Computed values

According to r²SCAN+D3(BJ), C₁₂H₁₂CrO₆ (R3, #146) (pressure: 1.5 GPa) (remark: doubtful: two programs disagree under rVV10) has a volume strain ε_V of -8.116 %.